DFT results

- Fe3NiSi4 (R3): DFT (LDA) magnetic moment per atom 0.2 μB per atom
- BaBiO6Rh (#149): AM05 magnetic moment per atom 0.2 μB per atom
- Gd2Ti2O7 (gadolinium titanate) (#12): PBEsol+SOC magnetic moment per atom 1.3 μB per atom
- Co2In2PdPt (#156): DFT-PBEsol (remark: doubtful: the cells may differ in a second way, such as a distortion that only some of them made, so their differences needn't come from the stated change) magnetic moment per atom 0.4 μB per atom
- CsGd4Rb3S8 (#166): HSE12 magnetic moment per atom 1.8 μB per atom
- MnCo5Ga6 (Cmmm), on the lattice of MnCo5Al6: optPBE-vdW magnetic moment per atom 0.0 μB per atom
- Cu3MnZn4 (#123): optPBE-vdW magnetic moment per atom 0.3 μB per atom
- Ni4Ag3 (I4/mmm): DFT-r2SCAN magnetic moment per atom 0.4 μB per atom
- CoZn (#123): MS-PBEl (remark: doubtful: it relaxed to a cell whose proportions differ from the given one's by over 8%) magnetic moment per atom 0.8 μB per atom
- Sr3HfMn2O9 (P-3m1): SCAN0 magnetic moment per atom 0.0 μB per atom
- MnZnCd2In3 (C2/m): DFT-PBEsol magnetic moment per atom 0.5 μB per atom
- SeTeV (#164), on the lattice of SnTeSe: rev-vdW-DF2 magnetic moment per atom 0.4 μB per atom